Task: estimate the DFT-HSE06 result for the (101) surface of Sr3Ti2O5F4 (I4/mmm) (ending in half a plane of Sr over O, from the bulk band edges).
Answer: VBM depth below vacuum 5.3 eV

Q: What does DFT-r2SCAN give for a (102)-oriented Cu$_2$BeSiS$_4$ surface (I$\bar{4}$2m) (Cu$_2$BeSiS$_4$-terminated, with Cu$_2$BeSiS$_4$ beneath, from the bulk band edges)?
A: The VBM depth below vacuum is 5.5 eV.